Computed values

Within r2SCAN, C on the Si site at the (131) twin boundary in C54 TiSi2 (A = 0.73 nm² per solute, unit cell set with c > b > a) (remark: not checked against measurements) is found to have a free-surface segregation energy from its most stable form, off the lattice sites beside an empty Si site, in bulk TiSi2 (negative if bound) (solute at its most stable site on either fracture surface) of -1.82 eV.